Calculated properties

Compound  Symmetry  Functional  Result  observed
YZr2N3  I4/mmm  r²SCAN  density 6.78 g/cm³; energy above competing phases 46 meV/atom; states at Fermi level 0.25 per eV per atom  -
Sc₆SiS₅  C2/m, no. 12  r²SCAN  phonon-limited resistivity at 300 K along the best direction in r2SCAN, with any correction for spin-orbit coupling 21.77 μΩ cm  -
Cu₄KAs₂  R-3m, no. 166  r²SCAN+rVV10  net moment 0.00 μB/atom  -
rock-salt TiO  -  r²SCAN  largest atomic moment 0.83 μB; magnetisation 0.00 T; size of the spin polarisation at Fermi level 0.00 %; lead of parallel spins over the best other order -39 meV per magnetic atom  -
TiCeGe  I4/mmm, no. 139  r²SCAN  shear modulus 48 GPa; Young's modulus 119 GPa  -
fcc Au  -  r²SCAN  density 18.64 g/cm³; energy above competing phases 4 meV/atom; cohesive energy 3.39 eV/atom; states at Fermi level 0.27 per eV per atom  density = 19.32 g/cm³ (cast), cohesive energy = 3.78 eV per atom (0 K)
Fe₂MnGe₂(012) surface  Pmma, no. 51  r²SCAN  surface energy 1.56 J/m2  -
Hf₃Y₄O₁₂  P-1, no. 2  r²SCAN  net moment 0.00 μB/atom  -